Simulation summary

| crystal | space group | theory | average DOS within approximately ±0.2 eV of the Fermi level [states/eV per atom] |
|---|---|---|---|
| trigonal In6Sr2Si | P-3m1 | HSEsol | 0.394 |